Computed values

Q: What does PBEsol give for ZnSnGePAs in #1?
A: The softest optical mode frequency at q = 0 (negative if unstable) is 58.64 cm-1.

Q: What does MACE-MPA-0 (machine-learned potential) give for NiAuSn in #139?
A: The softest optical mode frequency at q = 0 (negative if unstable) is 55.91 cm-1.

Q: What does HSE06 give for MnAl6Ge2 in #189?
A: The softest optical mode frequency at q = 0 (negative if unstable) is 103.3 cm-1.

Task: estimate the PET-OMAD-S (machine-learned potential) result for CsRb3Cu2Sn2 in #6.
Answer: softest optical mode frequency at q = 0 (negative if unstable) 27.89 cm-1

Q: What does HSE06 give for Au2NiSn in #160?
A: The softest optical mode frequency at q = 0 (negative if unstable) is 84.79 cm-1.

Task: estimate the PBEsol result for Sc4AlSiNO8 in #14.
Answer: softest optical mode frequency at q = 0 (negative if unstable) 77.63 cm-1, average high-frequency dielectric constant 4.361 and isotropically averaged refractive index n(λ → ∞) 2.088

Q: What does PET-OMat-S (machine-learned potential) give for Rh4Co5Ni in #187?
A: The softest optical mode frequency at q = 0 (negative if unstable) is 42.40 cm-1.

Q: What does PBEsol give for TaRuCo2 in P4/mmm (+2.4% uniaxial strain along [100])?
A: The softest optical mode frequency at q = 0 (negative if unstable) is 141.5 cm-1.

Q: What does rVV10 give for Pb4H6Cl10Si4 in #2?
A: The softest optical mode frequency at q = 0 (negative if unstable) is 21.24 cm-1.

Task: estimate the SevenNet-l3i5 (machine-learned potential) result for Ba3ZnP2O in #123.
Answer: softest optical mode frequency at q = 0 (negative if unstable) -117.9 cm-1

Task: estimate the PBEsol result for BaLa2Pt in #166.
Answer: softest optical mode frequency at q = 0 (negative if unstable) 25.15 cm-1

Task: estimate the SevenNet-l3i5 (machine-learned potential) result for TiWN in #129.
Answer: softest optical mode frequency at q = 0 (negative if unstable) 89.13 cm-1

Task: estimate the r2SCAN result for a two-dimensional (2D) nanosheet of Bi2O2ClBr (under an in-plane biaxial strain of -1%).
Answer: softest optical mode frequency at q = 0 (negative if unstable) 66.09 cm-1

Q: What does r2SCAN+D3(BJ) give for C7H4F2Se in #11 (at a pressure of 1 GPa) (remark: doubtful: the cell isn't fully relaxed)?
A: The softest optical mode frequency at q = 0 (negative if unstable) is 26.77 cm-1.

Task: estimate the SevenNet-l3i5 (machine-learned potential) result for MnNi6In in #123.
Answer: softest optical mode frequency at q = 0 (negative if unstable) 96.62 cm-1

Task: estimate the MACE-MPA-0+D3(BJ) (machine-learned potential) result for SrTiP2O8 in P-3m1.
Answer: softest optical mode frequency at q = 0 (negative if unstable) -86.12 cm-1

Task: estimate the MACE-MPA-0 (machine-learned potential) result for TiNi6P in #123.
Answer: softest optical mode frequency at q = 0 (negative if unstable) 19.96 cm-1

Q: What does PET-OMat-S (machine-learned potential) give for Sc4FeZn3 in #123?
A: The softest optical mode frequency at q = 0 (negative if unstable) is 69.41 cm-1.

Task: estimate the PBEsol result for ZrCoNi in #63.
Answer: softest optical mode frequency at q = 0 (negative if unstable) 118.5 cm-1

Task: estimate the SevenNet-l3i5 (machine-learned potential) result for ScInTa2O8 in #3.
Answer: softest optical mode frequency at q = 0 (negative if unstable) 101.5 cm-1

Q: What does MACE-MPA-0+D3(BJ) (machine-learned potential) give for GdSbO4 in I41/a?
A: The softest optical mode frequency at q = 0 (negative if unstable) is 73.15 cm-1.

Task: estimate the rVV10 result for C16H4Br4N4 in #2.
Answer: softest optical mode frequency at q = 0 (negative if unstable) 48.21 cm-1

Q: What does SevenNet-0 (machine-learned potential) give for Ir3CuAl3 in #160?
A: The softest optical mode frequency at q = 0 (negative if unstable) is 38.50 cm-1.

Task: estimate the LDA result for BaMnAl6 in #123.
Answer: softest optical mode frequency at q = 0 (negative if unstable) 103.4 cm-1